Computed values

At the harmonic transition-state theory on optB88-vdW//rev-vdW-DF2 level, MoO(OH)Cl2(a) → MoO2Cl2(a) + H(a) on the Si-terminated (110) face of Mo3Si (remark: the same calculation in rev-vdW-DF2 missed its lab check on barriers) shows a log10 of the forward rate constant in s⁻¹ (200 °C) of 3.4, a log10 of the forward rate constant in s⁻¹ (300 °C) of 5.2, a log10 of the forward rate constant in s⁻¹ (400 °C) of 6.4 and a log10 of the backward rate constant in s⁻¹ (300 °C, per site at unit coverages) of 5.1.
At the harmonic transition-state theory on rev-vdW-DF2 level, the reaction Ru(Me-amd)2(CO)2* → Ru(Me-amd)2(CO)* + CO* on Ru(0001) precovered with 12.6 Si per nm² (1.59 nm² cell, Me-amd: N,N'-dimethylacetamidinate) (remark: this method missed its lab check on clean surfaces' barriers; the surface itself rearranges; an adsorbed state may be short-lived; the layer has a lower arrangement that the search missed; the layer rearranges into a lower form than its reference; the search may have missed a lower arrangement of the layer; DFT didn't follow the whole path; may be too fast, as any rise to the separated fragments isn't counted) shows a log10 of the forward rate constant in s⁻¹ (200 °C) of 5.1, a log10 of the forward rate constant in s⁻¹ (300 °C) of 5.9 and a log10 of the forward rate constant in s⁻¹ (400 °C) of 6.5.